Computed values

crystal & symmetry & case & functional & remark & γ$_{surf}$ [J/m^2] \\
\hline
WMo$_{5}$(100) surface & P2/m, no. 10 & 10.8 Å film & EAM (force field) & - & 2.8 \\
Ni$_{2}$Au(100) surface & C2/m, no. 12 & 13.1 Å film & LDA & doubtful: it includes the strain energy of another functional's geometry & 1.7 \\
SrGeTeS6 & P312 & (11-20) surface, 9.5 Å film & SevenNet-0 (machine-learned potential) & doubtful: the cells may differ in a second way, such as a distortion that only some of them made, so their differences needn't come from the stated change & -0.2 \\
ordered Mg$_{0.5}$Zn$_{0.5}$O(11-20) surface & R-3m, no. 166 & 7.5 Å film & r2SCAN & - & 2.1 \\
indium nitride(10-10) surface & - & 6.1 Å film & PET-OMAD-S (machine-learned potential) & - & 1.3 \\
chalcopyrite copper gallium diselenide(110) surface & - & 6.0 Å film & PBE+D3 & - & 0.6 \\
aluminum tantalate(110) surface & I4$_{1}$md, no. 109 & 4.6 Å film & MACE-MPA-0 (machine-learned potential) & - & 1.0 \\
hafnium nitride(10-10) surface & P6$_{3}$/mmc, no. 194 & 10.8 Å film & PBE & doubtful: it includes the strain energy of another functional's geometry & 2.1 \\
aluminum antimonide(110) surface & - & 17.4 Å film & PBE+D4 & doubtful: it includes the strain energy of another functional's geometry & 0.8 \\
FeCo$_{2}$NiB$_{2}$(110) surface & Fmm2, no. 42 & 7.2 Å film & optB86b-vdW & doubtful: it includes the strain energy of another functional's geometry & 2.8 \\
In$_{3}$Al$_{2}$As$_{2}$Sb$_{3}$(11-20) surface & R3m, no. 160 & 8.9 Å film & revPBE+D3(BJ) & doubtful: it includes the strain energy of another functional's geometry & 0.7 \\
MgPb$_{4}$SnS$_{6}$(110) surface & P2/m, no. 10 & 7.2 Å film & SevenNet-l3i5 (machine-learned potential) & - & 0.3 \\